DFT results

When MgPtO3 (Fddd) is calculated with r²SCAN+U, the mass per unit volume is 7.94 g cm⁻³.
We ran r²SCAN+D4 on NH4SiBr3 (R3m) and found that its mass per unit volume is 2.77 g cm⁻³ and its formation energy with respect to competing phases is 137 meV/atom.